{"formula": "PdCu6Ga", "sg": "P-6m2", "xc": "r²SCAN", "occupation n_4d per Pd atom": 9.5, "occupied Pd 4d band center relative to the Fermi level [eV]": -3.12, "occupation n_3d per Cu atom": 9.8, "occupied Cu 3d band center relative to the Fermi level [eV]": -3.02, "occupation n_4s per Ga atom": 1.4, "occupied Ga 4s band center relative to the Fermi level [eV]": -6.99}
{"formula": "Y3Zn2Al", "sg": "P-3m1", "xc": "r²SCAN", "occupation n_4d per Y atom": 2.4, "occupied Y 4d band center relative to the Fermi level [eV]": -1.77, "occupation n_3d per Zn atom": 9.9, "occupied Zn 3d band center relative to the Fermi level [eV]": -7.19, "occupation n_3p per Al atom": 2.6, "occupied Al 3p band center relative to the Fermi level [eV]": -1.77}
{"formula": "V5Ga5Al2", "sg": "C2/m", "xc": "r²SCAN", "occupation n_3p per Al atom": 2.1, "occupied Al 3p band center relative to the Fermi level [eV]": -4.45}
{"formula": "YInF6", "sg": "Fm-3m", "xc": "r²SCAN", "occupation n_4d per Y atom": 0.9, "yttrium 4d band centre (filled states only, valence band top at zero) [eV]": -1.46, "occupation n_5s per In atom": 0.4, "indium 5s band centre (filled states only, valence band top at zero) [eV]": -3.81, "occupation n_5p per In atom": 0.5, "indium 5p band centre (filled states only, valence band top at zero) [eV]": -2.13}
{"formula": "In15SnO24", "sg": "C2", "xc": "r²SCAN", "occupation n_5p per Sn atom": 0.9, "occupied Sn 5p band center relative to the Fermi level [eV]": -6.61, "occupation n_2p per O atom": 4.9, "occupied O 2p band center relative to the Fermi level [eV]": -5.14}
{"formula": "Ag2MoO2F4", "sg": "C2/m", "xc": "r²SCAN+rVV10", "occupation n_2p per F atom": 5.5, "fluorine 2p band centre (filled states only, valence band top at zero) [eV]": -4.95}
{"formula": "Tl2SrPu3O12", "sg": "P-1", "xc": "r²SCAN+U", "occupation n_6s per Tl atom": 1.8, "thallium 6s band centre (filled states only, valence band top at zero) [eV]": -2.74, "occupation n_6p per Tl atom": 0.4, "thallium 6p band centre (filled states only, valence band top at zero) [eV]": -2.87, "occupation n_6d per Pu atom": 1.6, "plutonium 6d band centre (filled states only, valence band top at zero) [eV]": -3.59}
{"formula": "Ni3InSn5", "sg": "P6/mmm", "xc": "r²SCAN", "occupation n_5s per Sn atom": 1.5, "occupied Sn 5s band center relative to the Fermi level [eV]": -7.39, "occupation n_5p per Sn atom": 2.6, "occupied Sn 5p band center relative to the Fermi level [eV]": -3.61}
{"formula": "TiNb4Mn5", "sg": "P4/mmm", "xc": "r²SCAN", "occupation n_3d per Ti atom": 2.9, "occupied Ti 3d band center relative to the Fermi level [eV]": -1.63, "occupation n_4d per Nb atom": 4.3, "occupied Nb 4d band center relative to the Fermi level [eV]": -2.59, "occupation n_3d per Mn atom": 6.0, "occupied Mn 3d band center relative to the Fermi level [eV]": -1.59}
{"formula": "InGa2", "sg": "Imma", "xc": "r²SCAN", "occupation n_5s per In atom": 1.3, "occupied In 5s band center relative to the Fermi level [eV]": -4.13, "occupation n_5p per In atom": 1.4, "occupied In 5p band center relative to the Fermi level [eV]": -4.06, "occupation n_4s per Ga atom": 1.1, "occupied Ga 4s band center relative to the Fermi level [eV]": -5.87}
{"formula": "GdCrVO6", "sg": "Cc", "xc": "r²SCAN+U", "occupation n_5d per Gd atom": 1.0, "gadolinium 5d band centre (filled states only, valence band top at zero) [eV]": -3.75, "occupation n_4f per Gd atom": 7.1, "gadolinium 4f band centre (filled states only, valence band top at zero) [eV]": -3.23, "occupation n_3d per Cr atom": 3.9, "chromium 3d band centre (filled states only, valence band top at zero) [eV]": -3.18}
{"formula": "BaMg2GeSi", "sg": "I4mm", "xc": "r²SCAN", "occupation n_3p per Si atom": 4.0, "occupied Si 3p band center relative to the Fermi level [eV]": -2.46}
{"formula": "C14H15ClO2", "sg": "P21", "xc": "r²SCAN+rVV10", "occupation n_2p per C atom": 2.8, "carbon 2p band centre (filled states only, valence band top at zero) [eV]": -4.52, "occupation n_1s per H atom": 0.7, "hydrogen 1s band centre (filled states only, valence band top at zero) [eV]": -5.06, "occupation n_2p per O atom": 4.7, "oxygen 2p band centre (filled states only, valence band top at zero) [eV]": -3.55}
{"formula": "Cs3RbAu2P2", "sg": "Pm", "xc": "r²SCAN+rVV10", "occupation n_3p per P atom": 4.5, "phosphorus 3p band centre (filled states only, valence band top at zero) [eV]": -1.89}
{"formula": "BaSrAuSb", "sg": "F-43m", "xc": "r²SCAN+rVV10", "occupation n_5p per Ba atom": 6.0, "barium 5p band centre (filled states only, valence band top at zero) [eV]": -13.53, "occupation n_5d per Au atom": 9.9, "gold 5d band centre (filled states only, valence band top at zero) [eV]": -3.71, "occupation n_5s per Sb atom": 1.8, "antimony 5s band centre (filled states only, valence band top at zero) [eV]": -8.30}
{"formula": "K2NiFe(CN)6", "sg": "Fm-3m", "xc": "r²SCAN", "occupation n_2p per C atom": 2.5, "carbon 2p band centre (filled states only, valence band top at zero) [eV]": -4.01, "occupation n_2p per N atom": 3.8, "nitrogen 2p band centre (filled states only, valence band top at zero) [eV]": -3.97}
{"formula": "LaY2Ni4Ga2", "sg": "C2/m", "xc": "r²SCAN", "occupation n_5d per La atom": 2.2, "occupied La 5d band center relative to the Fermi level [eV]": -2.50, "occupation n_4f per La atom": 0.2, "occupied La 4f band center relative to the Fermi level [eV]": -1.82, "occupation n_4d per Y atom": 2.1, "occupied Y 4d band center relative to the Fermi level [eV]": -2.19}
{"formula": "Nb3V4Fe2", "sg": "P-1", "xc": "r²SCAN", "occupation n_4d per Nb atom": 4.3, "occupied Nb 4d band center relative to the Fermi level [eV]": -2.02, "occupation n_3d per V atom": 4.0, "occupied V 3d band center relative to the Fermi level [eV]": -1.77, "occupation n_3d per Fe atom": 6.8, "occupied Fe 3d band center relative to the Fermi level [eV]": -2.48}
{"formula": "C8H23Cl2N3V", "sg": "Cc", "xc": "r²SCAN+rVV10", "occupation n_2p per N atom": 3.5, "nitrogen 2p band centre (filled states only, valence band top at zero) [eV]": -5.14, "occupation n_1s per H atom": 0.6, "hydrogen 1s band centre (filled states only, valence band top at zero) [eV]": -5.84, "occupation n_3d per V atom": 3.4, "vanadium 3d band centre (filled states only, valence band top at zero) [eV]": -2.41}
{"formula": "K3SbI6", "sg": "P21/c", "xc": "r²SCAN+rVV10", "occupation n_3p per K atom": 6.0, "potassium 3p band centre (filled states only, valence band top at zero) [eV]": -12.91, "occupation n_5s per Sb atom": 2.0, "antimony 5s band centre (filled states only, valence band top at zero) [eV]": -7.85, "occupation n_5p per Sb atom": 2.4, "occupation n_5p per I atom": 5.5}
{"formula": "SrY(BO3)2", "sg": "R-3", "xc": "r²SCAN", "occupation n_4d per Y atom": 1.1, "occupied Y 4d band center relative to the Fermi level [eV]": -3.12, "occupation n_2p per B atom": 1.0, "occupied B 2p band center relative to the Fermi level [eV]": -4.11, "occupation n_2p per O atom": 4.9, "occupied O 2p band center relative to the Fermi level [eV]": -2.54}
{"formula": "Sr2PtZn3", "sg": "Fmmm", "xc": "r²SCAN", "occupation n_5d per Pt atom": 9.5, "occupied Pt 5d band center relative to the Fermi level [eV]": -2.87, "occupation n_3d per Zn atom": 10, "occupied Zn 3d band center relative to the Fermi level [eV]": -7.43}
{"formula": "Zr3Bi2Sb", "sg": "Cmcm", "xc": "r²SCAN+rVV10", "occupation n_5s per Sb atom": 1.5, "occupied Sb 5s band center relative to the Fermi level [eV]": -9.74, "occupation n_5p per Sb atom": 3.6, "occupied Sb 5p band center relative to the Fermi level [eV]": -3.06}
{"formula": "La3MgSn12", "sg": "P4/mmm", "xc": "r²SCAN", "occupation n_5d per La atom": 2.4, "occupied La 5d band center relative to the Fermi level [eV]": -2.91, "occupation n_4f per La atom": 0.2, "occupied La 4f band center relative to the Fermi level [eV]": -1.25, "occupation n_5s per Sn atom": 1.6, "occupied Sn 5s band center relative to the Fermi level [eV]": -6.99}